Calculated properties

Within PBEsol, divanadium hydride (C2/m) (ε_biax = +3% in the (001) plane, all other strains zero) is found to have a mean distance to the nearest neighbour of 1.802 Å, a shortest distance from V to its first shell of neighbours of 1.802 Å and a longest distance from V to its first shell of neighbours of 1.802 Å.
Pd3Nb2Se8 (Pbam) (under uniaxial strain of -3.6% in the [100] direction, other dimensions fixed) was studied in PBEsol, where its mean distance to the nearest neighbour equals 2.465 Å, its shortest distance from Se to its first shell of neighbours equals 2.412 Å and its longest distance from Se to its first shell of neighbours equals 2.608 Å.
1T-VSe2 (P-3m1) (on the lattice of PtSe2) was studied in PBE+D3(BJ), where its mean distance to the nearest neighbour equals 2.526 Å and its mean distance from the V site to its 6 nearest neighbours equals 2.526 Å.
Within rev-vdW-DF2, WVS2Se2 (P3m1) (ε_biax = +2.4% in the (0001) plane, all other strains zero) is found to have a mean distance to the nearest neighbour of 2.448 Å, a shortest distance from W to its first shell of neighbours of 2.438 Å and a longest distance from W to its first shell of neighbours of 2.557 Å.
Within PBEsol, CaTi2GeO6 (Fm-3m) (with the lattice vectors of CaTi2SnO6) is found to have a mean distance to the nearest neighbour of 2.098 Å and a mean distance from the Ge site to its 12 nearest neighbours of 2.740 Å.
MgCdSnGeO6 (R3) (on the lattice of MgZnSnGeO6) was studied in PBEsol, where its mean distance to the nearest neighbour equals 1.944 Å and its mean distance from the Cd site to its 6 nearest neighbours equals 2.285 Å.
Within r2SCAN, HfZr2Nb2N5 (R3m) (under uniaxial strain of +1% in the [0001] direction, other dimensions fixed) is found to have a mean distance to the nearest neighbour of 2.245 Å, a shortest distance from Zr to its first shell of neighbours of 2.262 Å and a longest distance from Zr to its first shell of neighbours of 2.318 Å.
Within PBE, aluminum orthoniobate (P2_1) (with the lattice vectors of ScNbO4) is found to have a mean distance to the nearest neighbour of 1.848 Å and a mean distance from the Al site to its 7 nearest neighbours of 2.281 Å.